Computed values

* clean m-HfO2(-111), recoil ejection of Hf from the surface, kick 25° from the outward normal at a random open azimuth to the Hf atom, which has 6 Hf-O bonds to the surface and lies 0.91 Å below the highest atom, 1.31 nm² cell at 0 K, one trajectory after a recoil of 28.91 eV, the departing fragment being the kicked atoms with any ligands that hung on them, less any that have broken away: r2SCAN molecular dynamics (remark: may be off, as the trajectory didn't conserve energy well) perpendicular kinetic energy of the ejecting fragment, t = 304.28 fs 1.25 eV, perpendicular kinetic energy of the ejecting fragment, t = 346.73 fs 1.04 eV